According to r2SCAN, an O atom (bonded to 3 Ga; 2.99 Å from the defect) at interstitial H (charge +1; as a hydroxyl; nearest metals Ga at 2.3 Å, Ga at 2.3 Å, Ga at 2.5 Å, Ga at 2.5 Å and Ga at 3.1 Å) in glassy Ga2O3 (remark: such values missed their lab check; a learned potential made the glass) has a ¹⁷O quadrupole coupling constant (C_Q) of 7.36 MHz and a quadrupole asymmetry parameter η of 0.56. According to one-shot HSE06 on r2SCAN+rVV10 orbitals and geometries, a free-standing (110) film of 4 cation layers cut from α-PbO2-type (Pbcn) TiO2 (indexed on a 4.5 × 5.5 × 4.9 Å cell, with 2 H2O taken up on each face per 35 Å² cell) (remark: not checked against measurements; sensitive to the arrangement of H; the k-mesh can miss a band edge) has an IP (average of both sides) of 8.64 eV. According to HSE06, a Ga vacancy near the interface of HfO2 on GaN(0001) (4.2 Å into the GaN from interface 2, the N face, (000-1), of GaN against HfO2, at a site bonded to 4 N) (remark: one site in one model; a metastable level; this method missed its lab check) has a vertical trap level above EV of GaN, charge state 0 → -1 of 1.80 eV, an E_rel (q: 0 → -1, after the vertical transition) of 0.48 eV, a vertical trap level above EV of GaN, charge state -1 → 0 of 0.73 eV, an E_rel (q: -1 → 0, after the vertical transition) of 0.59 eV and a mass-weighted distortion ΔQ (0/-1) of 4.1 amu^½ Å. At the r2SCAN ΔSCF on r2SCAN+rVV10 geometries level, a Mo atom (bonded to 4 N, and to 2 O of the surface) of intact adsorbed Mo(NtBu)2(NMe2)2 on OH-terminated m-HfO2(-111) (terminal OH: 2.3 nm⁻², bridging OH: 2.3 nm⁻²) (surface coverage 0.57 nm⁻²) (remark: not checked against measurements; less sure for a transition metal in a compound) shows a core-level Mo 3d5/2 binding-energy shift (relative to Mo bonded to 4 N in gaseous Mo(NtBu)2(NMe2)2) of 0.20 eV, an initial-state part of the Mo 3d5/2 shift (relative to Mo bonded to 4 N in gaseous Mo(NtBu)2(NMe2)2) of 1.09 eV and a final-state (screening) part of the Mo 3d5/2 shift (relative to Mo bonded to 4 N in gaseous Mo(NtBu)2(NMe2)2) of -0.89 eV. At the LDA on r2SCAN+rVV10 geometries level, ferroelectric t-PbZr0.5Ti0.5O3(001) (P4mm) between (001)-oriented chromium plates with no voltage across them (17 cation planes thick, ending in PbO, ordered alloy, bcc Cr strained to fit the film, abrupt single-domain model) (remark: not checked against measurements; sensitive to spin; a band edge is near the Fermi level in r2SCAN+rVV10, so carriers may spill into the film) shows an out-of-plane electric field in the film (negative when opposite to the polarization) of 0.3 MV/cm. According to r2SCAN, an O atom (bonded to 3 In and 1 Ga; 3.96 Å from the defect) at interstitial H (charge +1; as a hydroxyl; nearest metals Zn at 2.3 Å, Ga at 2.4 Å, In at 2.6 Å, Ga at 3.0 Å and In at 3.0 Å) in amorphous mixed oxide of indium, gallium and zinc in the atomic proportions 3:2:1 (remark: such values missed their lab check; a learned potential made the glass) has a ¹⁷O quadrupole coupling constant (C_Q) of 2.63 MHz and a quadrupole asymmetry parameter η of 0.30. At the PBEsol level, diffusion of the pair of substitutional F and a vacancy on N sites in bulk WC-type TaN (remark: not checked against measurements) shows an activation barrier for migration of 3.53 eV. At the HSE06 on r2SCAN geometries level, an O atom (bonded to 4 Zn; 3.84 Å from the defect) at an O vacancy with one H 2.1 Å away (charge -1; as H on metal; the missing O was bonded to 1 Ga and 3 Zn; the metals nearest to the vacant site are Ga at 1.5 Å, Zn at 1.7 Å, Zn at 1.8 Å, Zn at 2.0 Å and Zn at 3.3 Å) in amorphous mixed oxide of indium, gallium and zinc in the atomic proportions 1:1:2 (remark: such values missed their lab check; a learned potential made the glass; it may ionize in a larger cell; metals trap two of the electrons, and in HSE06 such forms are almost never as stable as charge +1) shows a ¹⁷O quadrupole coupling constant (C_Q) of 2.76 MHz.